{"formula": "monoclinic KCu3S2", "sg": "C2/m", "xc": "PBE", "formation energy [eV/atom]": -0.47}
{"formula": "orthorhombic Sr5Hg7Ti12O36", "sg": "Immm", "xc": "r2SCAN", "calculated Kane energy of the transition across the least direct gap [eV]": 0.03}
{"formula": "Rb2PtAs2", "sg": "Cmcm", "xc": "r²SCAN+rVV10", "net magnetic moment [μB/atom]": 0.00}
{"formula": "Mg2V2O7", "sg": "C2/m", "xc": "HSE06", "calculated band gap [eV]": 4.00}